Simulation summary

HSE06 on r2SCAN geometries gives an O atom (bonded to 1 In, 1 Ga and 2 Zn at 1.94 to 2.17 Å) in InGaZnO4 in a low-density amorphous state at 5.24 g/cm³ (quenched sample no. 2, free of defects) (remark: such values missed their lab check; a learned potential made the glass) a NQCC C_Q for ¹⁷O of 1.78 MHz.